{"compound": "amorphous SiO2 bearing 4.1 OH per nm², with adsorbed Mo(C6H6)2", "system": "not dissociated, surface concentration 0.69E14 cm-2", "method": "RPBE-D3//r2SCAN+rVV10", "remark": "the same calculation in r2SCAN+rVV10 missed its lab check; one small patch, and a learned potential made the glass; the surface is metastable, as it has a lower form", "Ead (negative values indicate attraction to the surface) [eV]": -1.05}
{"compound": "SbMe3 adsorbed on hydroxylated α-Al2O3(0001), with 15.3 bridging OH per nm²", "system": "not dissociated, surface concentration 0.73E14 cm-2", "method": "r2SCAN+rVV10", "remark": "not checked against measurements", "Ead (negative values indicate attraction to the surface) [eV]": -0.57}